Q: What does HSE12s give for Ag$_{4}$Ni$_{5}$CoRh$_{2}$ (P1) (remark: doubtful: it includes the strain energy of another functional's geometry)?
A: The RhCo$_{3}$Ag$_{2}$–RhNi$_{3}$Ag$_{2}$ mixing energy (Cm endmembers as reference) is 6.220 meV/atom.